Calculated properties

[RPBE] MeOH adsorbed on bare Nb(110), coverage 0.81 per nm², intact (remark: at best metastable, as a reacted form is lower in r2SCAN+rVV10): shortest bond from adsorbate O to surface Nb = 2.53 Å